Calculated properties

At the DFT (r2SCAN) level, antipolar orthorhombic (Pbca) ZrO2 with Al on 12.5% of the cation sites and W on 6.25% of the cation sites (stress-free, one quasi-random Zr26Al4W2O64 cell) (remark: not checked against measurements) shows a pseudocubic lattice parameter, shortest axis of 4.998 angstrom, an intermediate pseudo-cubic cell parameter of 5.055 angstrom and a longest pseudocubic lattice parameter of 5.213 angstrom.